Computed values

r2SCAN run on alpha-GaN, magnesium-on-gallium substitution neighboring a manganese-on-gallium substitution, ground-state structure at each charge state q (remark: not checked against measurements) finished: charge-state transition level (0/1−) referenced to the VBM = 1.26 eV, linear pressure coefficient of ε(0/-1) − E_VBM = 12 meV/GPa, pressure coefficient of the energy separation from the (0/-1) level up to the CBM = 23 meV/GPa
HSE06 run on zircon-type ZrSiO4, vanadium-on-zirconium substitution (remark: less sure for a partly filled d or f shell; the host's gap may be too narrow; this method missed its lab check) finished: charge-state transition level (1+/0) referenced to the VBM = 1.09 eV, charge-state transition level (1+/0) under the CBM = 5.37 eV, charge-state transition level (0/1−) referenced to the VBM = 2.41 eV, charge-state transition level (0/1−) under the CBM = 4.05 eV, charge-state transition level (1−/2−) referenced to the VBM = 5.00 eV, charge-state transition level (1−/2−) under the CBM = 1.45 eV
HSE06 + a hydrogenic model with r2SCAN's band mass run on ordered In0.5Al0.5P in P-4m2, No. 115, selenium-on-phosphorus substitution (remark: this method missed its lab check) finished: charge-state transition level (1+/0) referenced to the VBM = 2.22 eV, charge-state transition level (1+/0) under the CBM = 0.05 eV; vs measured: In0.5Al0.5P (alloy, F-43m): defect level below the conduction band 72 meV (for Se, donor)
DD-RSH-CAM run on ordered Sc0.125Al0.875N in Cm, No. 8, iridium-on-scandium substitution, chemically ordered alloy (remark: spin-orbit coupling matters here, and is left out; less sure for a partly filled d or f shell) finished: charge-state transition level (1−/2−) referenced to the VBM = 5.01 eV, charge-state transition level (1−/2−) under the CBM = 1.00 eV